DFT results

Be1 Ca16 La7 O48 Sb8 (space group P1, No. 1) by r2SCAN (remark: the magnetic order is undecided) → net spin moment 0.0 μ_B/atom
Ca8 Cu1 Gd15 O32 (space group C2/m, No. 12) by r2SCAN → B_0 109 GPa
Cd1 Cu2 S2 Se2 Si1 (space group Pmn21, No. 31) by r2SCAN+rVV10 → modulus of rigidity 27 GPa, Young's modulus E 72 GPa
ZrNiSi (space group Pnma) by r2SCAN → mean atomic volume 15 Å^3/atom
LiMg2Zr2TaN6 (space group Fdd2) by r2SCAN → ρ 6.32 g/cm^3, cohesive energy of the solid 5.92 eV/atom
LiNbO3-type magnesium metastannate(11-20), against: InP by r2SCAN → IE (semilocal DFT) 8.30 eV, electron affinity χ from a semilocal functional 5.12 eV
Cu16ZnGa6ZrB8S32 (space group I-4) by r2SCANh → theoretical E_gap 1.6 eV
Sr3SiO5 (tristrontium silicate) (space group P4/ncc, No. 130) by PBEsol → Wulff-shape surface energy Σγ_hkl A_hkl/ΣA_hkl 0.99 J/m^2, area fraction of the dominant facet family in the Wulff shape 53 %, flatness of the Wulff polyhedron 1, Wulff shape elongation 1.19, sphericity of the Wulff shape 0.93, E_f of a 5 nm nanoparticle -2.923 eV/atom